Calculated properties

Compound	System	Functional	Remark	Polar displacement of the metals along the metal-oxygen chain axis at s = 0.08 Å [Å]	Polar displacement of the metals along the metal-oxygen chain axis at s = 0.18 Å [Å]	Polar displacement of the metals along the metal-oxygen chain axis at s = 0.27 Å [Å]	Polar displacement of the metals along the metal-oxygen chain axis at s = 0.41 Å [Å]	Polar displacement of the metals along the metal-oxygen chain axis at s = 0.51 Å [Å]
NbOI2-type NbOCl2 monolayer	at +4% strain along the metal-oxygen chain axis with the other axis held, uniform polarization reversal at fixed lattice, s is the path length over all atoms	r2SCAN+rVV10	not checked against measurements	0.23	0.18	0.12	0.02	0.00